1. vitreous Hf2Si2O5N2, reaction Hf-O + HCl → Hf-Cl + H-O of one molecule with one Hf-O bond, final state, r(Hf–O) = 1.96 Å before reaction, one bond chosen for a low product energy, attacked HfO_6, leaving OHf_2, angle to the bond 147°: r2SCAN+rVV10 (remark: a learned potential made the glass; other bonds change too; the molecule splits at another bond first; the attacked bond doesn't fully break) interatomic distance from the attacked Hf center to the leaving-group O 2.16 Å, distance from the molecule-derived Cl to the attacked Hf site 2.60 Å, distance d(Cl–H) between the molecule's Cl and the H being transferred 4.37 Å, distance between the leaving O and the transferred H 1.02 Å
2. vitreous HfSiO4, reaction Hf-O + HBr → Hf-Br + H-O of one molecule with one Hf-O bond, one representative 2.11 Å bond, the attacked hafnium having 6 O neighbours and the leaving O having 1 Si and 2 Hf neighbours at 92° and 135° from the bond, in the reacted configuration: r2SCAN+rVV10 (remark: a learned potential made the glass; other bonds change too; the attacked bond doesn't fully break) interatomic distance from the attacked Hf center to the leaving-group O 2.38 Å, distance from the molecule-derived Br to the attacked Hf site 2.74 Å, distance d(Br–H) between the molecule's Br and the H being transferred 1.97 Å, distance between the leaving O and the transferred H 1.00 Å